Calculated properties

According to r2SCAN, La<sub>2</sub>NiS<sub>4</sub> in I4/mmm has a magnetic moment per atom of 0.15 Bohr magnetons per atom.

According to LAK, TiCrCN in R3m (remark: not the ground state) has a magnetic moment per atom of 0.62 Bohr magnetons per atom.

At the WC level, murashkoite (FeP) (under biaxial strain of +1% in the (010) plane) shows a magnetic moment per atom of 0.00 Bohr magnetons per atom.

At the PBE level, PdNiAg<sub>2</sub> in Pmmm (opposite spins on successive (010) layers) shows a magnetic moment per atom of 0.00 Bohr magnetons per atom.

According to SCAN, RhCu in P-6m2 (+2% (0001) biaxial strain, out-of-plane dimension fixed) has a magnetic moment per atom of 0.25 Bohr magnetons per atom.

According to PBE+U, Cu<sub>3</sub>Co<sub>3</sub>WO<sub>8</sub> in R-3m has a magnetic moment per atom of 0.53 Bohr magnetons per atom.

At the rSCAN level, VWN2 in P4/mmm shows a magnetic moment per atom of 0.35 Bohr magnetons per atom.

According to HSE06, La<sub>2</sub>TiBiO<sub>6</sub> in R3 (external pressure of 4 GPa) has a magnetic moment per atom of 0.10 Bohr magnetons per atom.